Calculated properties

At the DFT-r2SCAN level, CsBe4P3(001) surface (P4/mmm) (remark: may be polar) shows a surface energy γ of 1.21 J/m^2. At the r2SCAN+rVV10 level, Sb5Se5S2(101) surface (C2/m) shows a surface energy γ of 0.28 J/m^2. According to DFT-r2SCAN, Mg32TeSe25S6(11-20) surface (P3m1) (remark: perhaps lowered by a distortion) has a surface energy γ of 0.64 J/m^2. According to DFT-r2SCAN, Mg5PtV12O36(100) surface (P-1) has a surface energy γ of 0.75 J/m^2.